Calculated properties

tetragonal Be(H2PO2)2 (P41212, No. 92)
functional: r²SCAN and r²SCAN+rVV10
electronic contribution to the dielectric constant: 2.46
vibrational part of the static dielectric constant: 1.60
index of refraction: 1.57
optical anisotropy Δn: 0.018
below-bandgap Fresnel reflectance: 0.049
electronic polarisability: 9.29 Å³ per formula unit

tetragonal NiZn, free holes
functional: r²SCAN + spin-orbit coupling
remark: The undoped crystal's own electrons and holes change the coefficient by 10 μV/K or more up to 10²¹ per cm³ at 300 K, up to 10²¹ at 600 K and up to 10²¹ at 900 K, and the second set's often at heavier doping and lower temperature too. Those values, of which some even have their sign reversed, hang on the overlap, and on giving electrons and holes the same relaxation time
Seebeck coefficient α for a doping density of 1e+18/cm³ at 900 K: -10 μV K⁻¹
Seebeck coefficient α for a doping density of 1e+19/cm³ at 900 K: -10 μV K⁻¹
Seebeck coefficient α for a doping density of 1e+20/cm³ at 900 K: -10 μV K⁻¹
Seebeck coefficient α for a doping density of 1e+21/cm³ at 900 K: -10 μV K⁻¹

monoclinic CdZnTe2 (Cm, No. 8), free holes
functional: HSE06 + spin-orbit coupling
maximum PF/τ at 300 K: 4.9 ×10¹⁰ W/(m K² s)
maximum PF/τ at 600 K: 15 ×10¹⁰ W/(m K² s)
maximum PF/τ at 900 K: 26 ×10¹⁰ W/(m K² s)

orthorhombic HgCd3S4 (Pmn21, No. 31)
functional: r²SCAN+rVV10
specific heat capacity at constant volume cV (T = 298 K): 0.278 kJ/(kg K)